Computed values

Compound  Symmetry  System  Method  Remark  Surface energy σ [J/m²]
(11-20)-oriented rhombohedral LaRhSr$_2$ surface  R3m, No. 160  4.1 Å thick layer  PET-OMAD-S (machine-learned potential)  doubtful: the cells may differ in a second way, such as a distortion that only some of them made, so their differences needn't come from the stated change  0.33
(100)-oriented orthorhombic O$_2$Sr surface  Cmcm, No. 63  7.7 Å thick layer  r2SCAN+D3(BJ)  -  0.53
(001)-oriented orthorhombic BaCaSn surface  Pnma, No. 62  14.3 Å thick layer  PBEsol  -  0.60
(110)-oriented cubic CrFe$_2$V surface  F-43m, No. 216  6.0 Å thick layer  MACE-MPA-0 (machine-learned potential)  -  2.66
Mg6Pt2Ag  P-3m1  (10-11) surface, 7.2 Å film  SevenNet-0 (machine-learned potential)  -  0.65
(100)-oriented tetragonal AlFeMn surface  P4/nmm, No. 129  5.6 Å thick layer  PET-OMat-S (machine-learned potential)  -  2.41
(10-10)-oriented hexagonal Au$_2$In$_3$PtY$_3$ surface  P-62m, No. 189  6.6 Å thick layer  LDA  doubtful: it includes the strain energy of another functional's geometry  1.60
(101)-oriented tetragonal HfNNb$_2$ surface  P4/nmm, No. 129  9.3 Å thick layer  r²SCAN  -  2.43
(10-10)-oriented hexagonal AgS$_2$Ta surface  P6$_3$/mmc, No. 194  8.5 Å thick layer  r2SCAN+D3(BJ)-ATM  doubtful: it includes the strain energy of another functional's geometry  1.21
(110)-oriented tetragonal ScZn$_4$Zr$_5$ surface  P4/mmm, No. 123  9.2 Å thick layer  HISS  doubtful: it includes the strain energy of another functional's geometry  1.73
(001)-oriented orthorhombic B$_3$CV$_3$ surface  Cmcm, No. 63  7.4 Å thick layer  PET-OMat-S (machine-learned potential)  -  3.35
(10-11)-oriented rhombohedral Al$_2$LaY$_4$ surface  R-3m, No. 166  13.5 Å thick layer  PET-OMat-S (machine-learned potential)  -  0.82
(11-20)-oriented rhombohedral CGeSi$_3$ surface  R-3m, No. 166  5.4 Å thick layer  HISS  doubtful: it includes the strain energy of another functional's geometry  1.21
WNi2  P6/mmm  (10-10) surface, 3.5 Å film  MACE-MPA-0 (machine-learned potential)  -  2.52
(10-10)-oriented rhombohedral In$_3$Se surface  R-3m, No. 166  5.7 Å thick layer  HISS  doubtful: it includes the strain energy of another functional's geometry  0.38
(010)-oriented orthorhombic ordered Mg$_{0.5}$Cd$_{0.5}$S surface  Pmc2$_1$, No. 26  21.1 Å thick layer  BEEF-vdW  doubtful: it includes the strain energy of another functional's geometry  0.44
(001)-oriented monoclinic As$_2$BaP surface  C2/m, No. 12  4.5 Å thick layer  HSE06  -  0.38
ScNbN2  P63/mmc  (11-20) surface, 6.1 Å film  r2SCAN+SOC  doubtful: it includes the strain energy of another functional's geometry  3.02
(001)-oriented tetragonal CoGeZr surface  P4/nmm, No. 129  6.4 Å thick layer  TM  doubtful: it includes the strain energy of another functional's geometry  1.68
(110)-oriented tetragonal CaMg$_3$Sr$_2$ surface  P4/mmm, No. 123  8.6 Å thick layer  MACE-MPA-0 (machine-learned potential)  -  0.45
BaAu3Si  R3m  (11-20) surface, 10.1 Å film  PBEsol  doubtful: the cells may differ in a second way, such as a distortion that only some of them made, so their differences needn't come from the stated change  0.88
(10-10)-oriented trigonal HfMg$_2$Pt$_3$ surface  P-3m1, No. 164  11.8 Å thick layer  PBEsol  -  1.72
(110)-oriented tetragonal In$_2$ZnZr$_3$ surface  P4/mmm, No. 123  4.4 Å thick layer  HSE06  doubtful: it includes the strain energy of another functional's geometry  1.49
(010)-oriented orthorhombic Ag$_2$AsS$_3$ surface  Imm2, No. 44  17.1 Å thick layer  HSE06  doubtful: it includes the strain energy of another functional's geometry  0.19
(11-20)-oriented hexagonal AuGaZr surface  P6$_3$mc, No. 186  8.7 Å thick layer  r2SCAN+SOC  doubtful: it includes the strain energy of another functional's geometry  1.92
(001)-oriented orthorhombic InNi$_8$Sn$_2$ surface  Immm, No. 71  5.5 Å thick layer  PET-OMat-S (machine-learned potential)  -  1.76
Pt7Ag2  P-31m  (0001) surface, 20.7 Å film  r2SCAN+SOC  doubtful: it includes the strain energy of another functional's geometry  1.40
(11-20)-oriented rhombohedral As$_2$PtRb$_4$ surface  R-3m, No. 166  11.6 Å thick layer  PET-OMat-S (machine-learned potential)  -  0.21
(110)-oriented tetragonal Mo$_4$TaW$_2$ surface  I4mm, No. 107  4.5 Å thick layer  PET-MAD-S 1.6 (machine-learned potential)  -  3.02
Mg2Sc2Ag3  R-3m  (0001) surface, 14.2 Å film  rMS-RPBEl  doubtful: it includes the strain energy of another functional's geometry  0.75
(100)-oriented orthorhombic CdSe surface  Pmmn, No. 59  4.3 Å thick layer  r²SCAN  -  0.28
(100)-oriented tetragonal ordered CdSn$_{0.5}$Si$_{0.5}$P$_2$ surface  I-4, No. 82  5.8 Å thick layer  HSE06  -  0.74